Calculated properties

Formula & Space group & System & Functional & Remark & Lowest resonance frequency of phonon scattering from scattering phase shifts, sharp and broad resonances alike [THz] \\
\hline
3C-SiC & F-43m, No. 216 & Ca substitutional on C, charge state +3, 1 unpaired electron, off-center Ca & HSE06 (partly with r2SCAN force constants) + T-matrix & not checked against measurements; the defect's scattering is probably a little low; a charged defect's resonance can depend on the cell's size; leaves out scattering by the defect's spin or reorientation; from a small supercell, whose images affect the defect strongly & 2.6 \\
C & Fd-3m & Ti on C's site, charge -1, 1 unpaired electron & r2SCAN + T-matrix & not checked against measurements; leaves out scattering by the defect's spin or reorientation; rough, as its electronic state depends on the k-points & 5.2 \\
zinc-blende BP & F-43m, No. 216 & Ge substitutional on P, in the q = -1 charge state & r2SCAN + T-matrix & not checked against measurements & 6.0 \\
zinc-blende AlAs & F-43m, No. 216 & N substitutional on As, charge-neutral & PBEsol (partly with r2SCAN force constants) + T-matrix & not checked against measurements & 4.0 \\